Simulation summary

GaAlNP (#31) by HSE06+D3(BJ) => calculated direct band gap 0.600 eV, median photon energy hν for optical transitions 6.218 eV
AgAuZnSiTe4 (#82) by GW (G0W0@HSE06) => calculated direct band gap 0.794 eV
C7H8O2Te (P-1), at 2 GPa by HISS+SOC => calculated direct band gap 2.792 eV
cadmium chloride, ultrathin sheet by LDA => calculated direct band gap 3.862 eV
C6Br4O6Ru2 (#12), at a pressure of 8 GPa by r2SCAN+D3(BJ)-ATM => calculated direct band gap 2.524 eV
LiCoC4O4 (#215), at a pressure of 4 GPa by PBEsol => calculated direct band gap 4.167 eV
AgBC4PN3 (#160), under uniaxial strain of +2.4% in the [11-20] direction, other dimensions fixed by PBE0-1/3 => calculated direct band gap 6.589 eV
Pb3Cd2S5 (#160), at the lattice parameters of Pb3Zn2S5 by HSE06 => calculated direct band gap 1.576 eV